O6 Sn2 Sr1 Zn1 (space group No. 146); DFT (PBE); calculated smallest direct gap: 1.586 eV
potassium hexabromoselenate (space group No. 225), (001) in-plane biaxial strain of +1.5%; DFT (PBE); calculated smallest direct gap: 1.927 eV